First-principles data

Crystal  System  Theory  Remark  Rate constant at 200 °C expressed as log₁₀(k/s⁻¹)  Rate constant at 300 °C expressed as log₁₀(k/s⁻¹)  Rate constant at 400 °C expressed as log₁₀(k/s⁻¹)
B out-diffusion at Si-terminated ZrSi2(021)  axes c < a < b, 1.6 B atoms/nm², from its most stable site 2.58 to 5.16 Å deep to that up to 2.58 Å deep  rev-vdW-DF2 + harmonic transition-state theory  not checked against measurements; metastable, as a structure with a displaced host atom lies lower; the saddle leads to a state with a displaced host atom  6.1  7.2  8.0